Simulation summary

Task: estimate the B3PW91 result for SiGe7 (P-4m2).
Answer: calculated bandgap energy 1.20 eV

Task: estimate the HSE06 result for Th2NAsO (Cm, No. 8).
Answer: calculated bandgap energy 1.37 eV

Task: estimate the HSE06 result for Cu2GeSn3O6 (Cm, No. 8).
Answer: calculated bandgap energy 1.41 eV

Task: estimate the HSE06 result for Al2InGa5As7Sb (Pm, No. 6) ([001] axis strained by +1%, remaining dimensions unchanged) (remark: doubtful: the result may owe much to the strain of another method's geometry).
Answer: calculated bandgap energy 0.28 eV

Task: estimate the HSE06+D3 result for SbAlCl6 (C2/m, No. 12).
Answer: calculated bandgap energy 4.56 eV

Q: What does DD-r2SCANH give for C7H5Br2NO2 (P-1, No. 2) (uniaxial strain ε = -2% along [001])?
A: The calculated bandgap energy is 5.02 eV.

Q: What does DD-RSH-CAM give for Mg2Al2S2Se3 (P-3m1)?
A: The calculated bandgap energy is 2.89 eV.

Q: What does revPBE0 give for AgHg2GaTe4 (I-42m, No. 121) ((001)-plane biaxial strain: -2.25%)?
A: The calculated bandgap energy is 1.14 eV.

Q: What does HSE06+D3 give for InSiTe3 (P-31m, No. 162) ((0001)-plane biaxial strain: -0.5%)?
A: The calculated bandgap energy is 1.04 eV.

Task: estimate the GW (G₀W₀@r2SCAN) result for Cs2InBiBr6 (Fm-3m) (+2% biaxial strain in the (001) plane).
Answer: calculated bandgap energy 2.16 eV

Q: What does TM give for OsO3 (P6/mmm)?
A: The calculated bandgap energy is 0.00 eV.

Q: What does r²SCAN give for Pb3SnSeTe2S (Pmm2, No. 25) ((001)-plane biaxial strain: +0.8%)?
A: The calculated bandgap energy is 0.35 eV.